Compound & Symmetry & Case & Functional & Remark & Result \\
\hline
NbWTe4 & Cm & atomically thin sheet, 2-layer-thick film & r2SCAN+D3(BJ) & - & mean distance to the closest neighbouring atom 2.733 Å; out-of-plane distance between the outermost atoms 10.73 Å; average interlayer distance d 6.934 Å \\
WMo5N6 & R32 & - & TASK & - & DOS within ~0.4 eV of EF 0.519 states/eV per atom \\
IrGe4 & Ccce & - & optB88-vdW & - & DOS within ~0.2 eV of EF 0.304 states/eV per atom \\
Mg2Sc3MnS8 & R-3m & - & r2SCAN meta-GGA & - & a 7.494 Å; lattice parameter c 18.22 Å \\
(001)-oriented PbO2 surface & Pnma & t_film = 5.6 Å & HSE06 hybrid DFT & - & ionization potential (IP) 8.40 eV \\
(001)-oriented Pd4Ag5 surface & I4/mmm & t_film = 7.9 Å & r2SCAN meta-GGA & - & mean distance to the closest neighbouring atom 2.786 Å; separation of the film's two opposite outermost atomic planes 6.052 Å; shortest interatomic distance d_min 2.767 Å \\
(110)-oriented Ti5CN4 surface & I4/mmm & t_film = 8.4 Å & DFT (PBEsol) & - & surface energy γ 1.57 J/m^2 \\
Y2TaPd9 & P4/mmm & neutral Y-on-Pd antisite (site 4 of 4), 24-atom cell & HSE06 hybrid DFT & - & DOS within ~0.4 eV of EF 0.320 states/eV per atom \\
FeCo8Ni3 & P-31m & (10-10) surface, 11.1 Å film & r2SCAN meta-GGA & - & DOS within ~0.2 eV of EF 0.803 states/eV per atom; spin polarization near EF -67.57 %; highest spin moment of any atom 2.891 μB \\
Ta6Ru7 & R-3m & - & PET-MAD-S 1.6 (machine-learned potential) & - & elastic stiffness c44 57.16 GPa; Poisson's ratio νH in the Hill approximation 0.353; longitudinal sound velocity vl (polycrystalline) 5.041 km/s; transverse sound velocity vt of the polycrystalline aggregate 2.402 km/s; θD^el 320.1 K \\
Sr3Pd2Sn3 & C2/m & (010) surface, 11.7 Å film & HSE12s & doubtful: it includes the strain energy of another functional's geometry & surface energy γ 1.04 J/m^2 \\
(100)-oriented CoAgAl2 surface & I-4m2 & t_film = 7.3 Å & DFT-LDA & - & DOS within ~0.2 eV of EF 0.617 states/eV per atom \\